Computed values

With r²SCAN, we obtain for uranium cobalt aluminum germanide (U4Co4AlGe) [P-4] (element: H) an avg. E_bind per interstitial H atom of 0.17 eV, a relative volume change on filling with hydrogen of 11.0 %, a number of H atoms inserted per formula unit of 4, an energy of the H-filled structure relative to competing phases of 200 meV/atom and a hydrogen-induced volume expansion per H atom of 4.8 Å3. With r²SCAN, we obtain for the Ce-Co-Al compound Ce2Co3Al [R-3m] (element: H) an avg. E_bind per interstitial H atom of 0.49 eV, a relative volume change on filling with hydrogen of 33.0 %, a number of H atoms inserted per formula unit of 6 and an energy of the H-filled structure relative to competing phases of 194 meV/atom. Calculations on U2Co2Al [Immm] (element: H) with r²SCAN yield an avg. E_bind per interstitial H atom of 0.48 eV, a relative volume change on filling with hydrogen of 14.2 %, a number of H atoms inserted per formula unit of 4, an energy of the H-filled structure relative to competing phases of 123 meV/atom and a hydrogen-induced volume expansion per H atom of 3.0 Å3. With r²SCAN, we obtain for the Ce-Co-Al compound CeCo4Al [Cmmm] (element: H) an avg. E_bind per interstitial H atom of 0.32 eV, a relative volume change on filling with hydrogen of 1.8 %, a number of H atoms inserted per formula unit of 2, an energy of the H-filled structure relative to competing phases of 181 meV/atom and a hydrogen-induced volume expansion per H atom of 0.8 Å3.